Calculated properties

At the DFT-r2SCAN level, substitutional Cd on the Nb site (Cd_Nb) in intermetallic Nb₃Ir [Pm3̄n, no. 223] (1 in every 24 substituted) shows an electronic density of states near the Fermi level (within about 0.4 eV) of 0.652 states/eV per atom.

At the DFT-PBEsol level, intermetallic TiPd₂Cd [P4/mmm, no. 123] shows an atomic volume of 16 A^3/atom.

According to DFT-PBEsol, a neutral missing N atom (v_N) (site 2 of 2) in Ti₈CN₃ [P4̄m2, no. 115] (supercell size: 24 atoms, reference: pure elements) has a ΔEf of 5.1 eV.

At the DFT-PBEsol level, the lanthanum nitride LaN₂ [C2/c, no. 15] shows an atomic volume of 14 A^3/atom.

At the DFT-HSE06 level, LaSc₃N₂O₃ [Cm, no. 8] shows an atomic volume of 14 A^3/atom.

According to r2SCAN+D3(BJ), Ag₃Cl₅F [Imm2, no. 44] has a density ρ of 4.207 g/cm^3, an average nearest-neighbor distance ⟨dNN⟩ of 2.324 Å, an a-axis length of 6.134 Å, a b-axis lattice constant of 10.60 Å, a lattice parameter c of 6.314 Å and a mean nearest-neighbour (NN) distance of fluorine for a coordination number of 2 of 2.116 Å.

At the r2SCAN+D3(BJ)+SOC level, the (110) surface of intermetallic Au₅In [P2/m, no. 10] (8.5-Å-thick slab) (remark: doubtful: it includes the strain energy of another functional's geometry) shows a surface energy of 1.1 J/m2.

At the PET-OMat-S (machine-learned potential) level, a neutral N interstitial defect (Nᵢ) in intermetallic NiAu₂Zn [P4/mmm, no. 123] (supercell size: 32 atoms, reference: pure elements) shows a ΔEf of 1.7 eV.

At the DFT-r2SCAN level, substitutional Hg on the Au site (Hg_Au) (site 2 of 3) in intermetallic Au₅Cu₆Zn [Immm, no. 71] (1 in every 15 substituted) shows an electronic density of states near the Fermi level (within about 0.4 eV) of 0.282 states/eV per atom.

At the DFT-PBEsol level, the (112̄0) surface of barium strontium platinum silicide BaSrPtSi [R3m, no. 160] (4.3-Å-thick slab) shows a surface energy of 0.7 J/m2.

At the r2SCAN+SOC level, intermetallic Nb₄Ir₅Zn [P4/mmm, no. 123] shows an electronic density of states near the Fermi level (within about 0.2 eV) of 0.786 states/eV per atom.

According to DFT-r2SCAN, Ag₂SnGeBr₆ [R3, no. 146] has an a-axis length of 7.406 Å and a lattice parameter c of 20.48 Å.

At the DFT-PBEsol level, C substituting for Ge in GeSi3 [Cmcm] (under +2.4% of biaxial strain in the (010) plane, 1 in 8) shows a computed ε(lowest unoccupied) − ε(highest occupied) of 0.000 eV.

According to DFT-r2SCAN, P substituting for O in Sn2OF5 [C2/m] (1 in 4) has an a-axis length of 9.251 Å, a b-axis lattice constant of 6.968 Å, a lattice parameter c of 8.446 Å, a mean distance between the dopant and its 3 nearest neighbours of 2.447 Å and a volume change per atom of 5.803 %.

According to HISS, the (11-20) surface of ilmenite NiTiO3 [R-3] (10.0 Å film) (remark: not the ground state) has an electron affinity χ of 3.8 eV.

At the DFT-HSE06 level, the (110) surface of intermetallic ScAuAg [I4mm, no. 107] (5.0-Å-thick slab) shows a computed electronic band gap of 0.0 eV.

At the r2SCAN+D3(BJ)-ATM level, substitutional Ti on the Lu site (Ti_Lu) in lutetium tin oxide Lu₂Sn₂O₇ [Fd3̄m, no. 227] (1 in every 8 substituted) shows a total spin moment per cell of 1 μ_B and a largest on-site spin moment of 0.774 μ_B.

At the BEEF-vdW level, a neutral missing Co atom (v_Co) (next to 6 Co) in intermetallic Ta₄Co₇Ag [R3̄m, no. 166] (36 atoms/cell) shows an electronic density of states near the Fermi level (within about 0.4 eV) of 1.441 states/eV per atom, a spin polarization near the Fermi level of -9.71 %, a total spin moment per cell of 6.879 μ_B and a largest on-site spin moment of 1.135 μ_B.

At the HSE06+D3(BJ) level, substitutional Cu on the Mo site (Cu_Mo) in zirconium molybdenum oxide ZrMo₂O₈ [P3̄m1, no. 164] (x_Cu = 25%) (remark: doubtful) shows a computed maximum gap around the Fermi energy of 1.075 eV.

According to HSE12s, the (100) surface of TiFe2Al5 [I4/mmm] (7.8 Å film) has a vacuum work function of 4.4 eV.

According to DFT-r2SCAN, substitutional Cd on the Zn site (Cd_Zn) in intermetallic ZnInGa₃ [P1, no. 1] (1 in every 5 substituted) has an electronic density of states near the Fermi level (within about 0.4 eV) of 0.333 states/eV per atom.

At the MS1 level, a neutral missing Cd atom (v_Cd) in cadmium mercury zinc telluride Cd₂HgZnTe₄ [Pmm2, no. 25] (supercell size: 32 atoms, reference: pure elements) (remark: doubtful: it includes the strain energy of another functional's geometry) shows a ΔEf of 2.2 eV.

According to PET-OMAD-S (machine-learned potential), VIr2Zn [P4/mmm] has a formation energy of -0.4 eV per atom.

According to r2SCAN+D3(BJ)-ATM, a neutral In vacancy in CaIn2Ga2 [I4/mmm] (25-atom cell, from the pure elements) has a ΔEf of 0.4 eV.